Computed values

* Ge(110):H (1 H per top Ge), etch step (*Ge)(*GeH)2GeBr + H2O(g) → (*Ge)(*GeH)GeBr(OH) + *GeH2 (H2O breaking the Ge-Ge chain bond), lateral cell size: 1.36 nm²: r²SCAN+rVV10 (remark: its k-points omit Γ, so the gap may be too wide) position of the slab's highest filled level prior to reaction, with the vacuum level set to zero -5.20 eV, slab LUMO energy vs. vacuum before the reaction step -3.09 eV
* Si(100)-2×1 with the dangling bond of every dimer atom saturated by one Cl, etch step Cl2(g) → Cl (held as an anion, near the surface but with no covalent bond to it) + Cl (on the site's own Si and its neighbour Ge), with the surface's Si-Ge parted (the first reaction of Cl2 near the Si-Ge back bond of (*Ge)2(*GeCl)SiCl; Ge in place of three of the site's Si neighbours), lateral cell size: 1.18 nm²: r²SCAN+rVV10 (remark: its k-points omit Γ, so the gap may be too wide) position of the slab's highest filled level prior to reaction, with the vacuum level set to zero -6.22 eV, slab LUMO energy vs. vacuum before the reaction step -4.70 eV
* (101)-oriented alpha-cristobalite SiO₂ with a silanol number of 4.9 OH/nm2 (all single silanols), reaction O-W(NtBu)2(NMe2)* + H2S → O-W(NtBu)2(SH)* + HNMe2 (co-reactant's ligand exchange; following O-H* + W(NtBu)2(NMe2)2 → O-W(NtBu)2(NMe2)* + HNMe2; the grafted W is bonded to one O of the surface), computational cell spanning 1.63 nm^2: r²SCAN+rVV10 slab HOMO energy vs. vacuum after reaction (any gas-phase product removed) -6.24 eV, E_LUMO − E_vac of the slab after reaction, with any gaseous byproduct removed -2.35 eV, change in outward dipole moment per cell from the pre-reaction to the post-reaction surface (any gaseous product removed) -0.08 e Å
* β-Si3N4(0001) with 6.0 NH2 and 6.0 NH per nm², reaction N-Zr(NMe2)3* + N2H4 → N-Zr(NMe2)2(NHNH2)* + HNMe2 (co-reactant's ligand exchange; following N-H* + Zr(NMe2)4 → N-Zr(NMe2)3* + HNMe2; the grafted Zr is bonded to one NH and one NH2 of the surface), 1.50 nm² cell: r²SCAN+rVV10 ε_HOMO of the starting slab relative to the vacuum level -4.28 eV, energy of the slab's lowest unoccupied state relative to the vacuum level before reaction -1.00 eV, change in outward dipole moment per cell from the initial surface to the transition state 0.29 e Å
* chlorinated α-Al2O3(0001), with 5.1 terminal Cl and 5.1 bridging OH per nm², reaction O-H* + BCl3 → O-BCl2* + HCl (first ligand exchange), 1.37 nm² cell: r²SCAN+rVV10 ε_HOMO of the starting slab relative to the vacuum level -8.77 eV, energy of the slab's lowest unoccupied state relative to the vacuum level before reaction -2.81 eV